First-principles data

With binary-encounter-Bethe (BEB) theory on Hartree-Fock orbitals with an ωB97M-V threshold, we obtain for gaseous Mo(CO)4(PF3) (name: tetracarbonyl(trifluorophosphine)molybdenum) (remark: not checked against measurements; Hartree-Fock's electronic state may differ from DFT's) a total electron-impact ionization cross section at the peak of 19.9 Å² and an electron energy at the ionization cross section maximum of 96 eV.
With rev-vdW-DF2//r²SCAN+rVV10, we obtain for the ligand transfer F* + HCl → Cl* + HF, which hands Cl to a top Hf atom (originally bonded to 5 F and 3 O) on fluorinated monoclinic HfO2(-111), with 18.3 F per nm² (1.31 nm² cell) (remark: not checked against measurements; the ligand ends on another atom; the starting site has a lower form; the surface is metastable, as it has a lower form) a reaction energy ΔE = E(separated products) − E(separated reactants) of 0.45 eV.
Calculations on a Sb substitutional on Ga in monoclinic gallium(III) oxide (charge +2, on the Ga site with 6 O at 1.94 to 2.07 Å, atom: Ga with 6 O at 1.90 to 2.18 Å, 3.1 Å from the defect) with r2SCAN meta-GGA yield a ground-state Bader charge of Ga of 2.00 e and a Δq<sub>Bader</sub>(Ga) relative to the pristine bulk of 0.00 e.
With CCSD(T)//ωB97X-D3(BJ), we obtain for the gas-phase ion-pair formation e⁻ + HNEt2 → CH3CHNHCH2CH3⁺ + H⁻ + e⁻ (parent molecule: diethylamine) (remark: not checked against measurements) a thermodynamic threshold (T = 0 K) of 8.36 eV.
Calculations on Sn at the Σ5 (310)[001] symmetric tilt boundary in body-centred cubic Mo (occupying Mo lattice sites, 3.19 solutes per nm²) with r2SCAN meta-GGA yield a minimum Sn-Mo distance of 2.74 angstrom, a Bader charge of the Sn solute of -0.22 e and an extra boundary-normal displacement of the grains compared with the clean boundary (positive = expansion) of 0.15 angstrom.
With a collision-limit estimate on ωB97M-V//PBE0-D3(BJ), we obtain for the gas-phase reaction AlCl2(OMe) → AlCl2 + OMe (remark: not checked against measurements) an upper-bound log10 k(p→∞) at 200 °C, with k in s⁻¹ of -33.4, an upper-bound log10 k(p→∞) at 300 °C, with k in s⁻¹ of -24.4 and an upper-bound log10 k(p→∞) at 400 °C, with k in s⁻¹ of -18.0.
Calculations on an O atom (bonded to 1 Ga and 2 Zn; 3.37 Å from the defect) at an O vacancy (charge 0; the missing O was bonded to 2 In and 2 Zn; nearest metals In at 2.1 Å, In at 2.1 Å, Zn at 2.5 Å, Zn at 2.6 Å and Ga at 3.7 Å) in low-density amorphous InGaZnO<sub>4</sub> (5.24 g/cm³) with HSE06 on r²SCAN geometries (remark: such values missed their lab check; a learned potential made the glass; includes a lasting rearrangement of the glass) yield a nuclear quadrupole coupling constant C_Q of ¹⁷O of 4.93 MHz.
With HSE06 + transition-state theory with a kT/h prefactor, we obtain for V_O defect in the interface region of a-HfO<sub>2</sub> on a-SiO<sub>2</sub> (5.4 Å into the amorphous SiO2 from interface 1, total charge +1, reaction: Si-H-Si → Si-Si + H on a nearby anion) (remark: one path at one site in one model; not checked against measurements) a log10(k<sub>f</sub>/s⁻¹) with zero-point energy correction at 125 °C of -12.4, a log10(k<sub>f</sub>/s⁻¹) with zero-point energy correction at 400 °C of -1.8, a log10(k<sub>rev</sub>/s⁻¹) with zero-point energy correction at 125 °C of -14.8 and a log10(k<sub>rev</sub>/s⁻¹) with zero-point energy correction at 400 °C of -3.3.
Calculations on O vacancy with added H near the amorphous Al<sub>2</sub>O<sub>3</sub>/amorphous InGaZn<sub>4</sub>O<sub>7</sub> interface (0.4 Å into the a-Al<sub>2</sub>O<sub>3</sub> from interface 2) with HISS (remark: one site in one model; one charge is only metastable; the passivant doesn't stay bonded at the defect; a nearby site is lower; a lower state of another sort isn't counted; includes a wider rearrangement of the stack; an unsure charge correction; the same calculation in HSE06 missed its lab check) yield an ε(+3/+1) − E<sub>VBM</sub>, a-InGaZn<sub>4</sub>O<sub>7</sub> of 3.92 eV.
With r²SCAN+rVV10, we obtain for a free-standing (111) slab of polar orthorhombic (Pca21) Hf<sub>0.5</sub>Zr<sub>0.5</sub>O<sub>2</sub> with 5 cation layers (polar axis c, Hf and Zr in alternate planes, with 1 × (O replaced by N on the positive face and H⁺ added on the negative face) per 45 Å² cell) (remark: not checked against measurements) a CN_eff (cation layer 1 from the polarization's positive face) of 5.6, a CN_eff (cation layer 2 from the polarization's positive face) of 6.8, a CN_eff (cation layer 3 from the polarization's positive face) of 6.8, a CN_eff (cation layer 4 from the polarization's positive face) of 6.8 and a CN_eff (cation layer 5 from the polarization's positive face) of 5.9.
With RPBE//rev-vdW-DF2, we obtain for the conversion of adsorbed Ti(NH<sub>3</sub>)F<sub>4</sub> to adsorbed Ti(NH<sub>2</sub>)(HF)F<sub>3</sub> on the N/Ti-terminated TiN(100) surface (remark: this method puts whole depositions too far uphill) a reaction energy E<sub>rxn</sub>, non-interacting separate adsorbates of 1.38 eV.
Calculations on wurtzite AlN with B on 12.5% of the cation sites and Y on 12.5% of the cation sites (stress-free, one quasi-random Al36B6Y6N48 cell) with DFT (PBEsol) yield an ε<sub>⊥</sub>^S (static, E ⊥ c) of 10.47 and a static dielectric tensor component ε<sub>33</sub> at fixed strain of 12.44.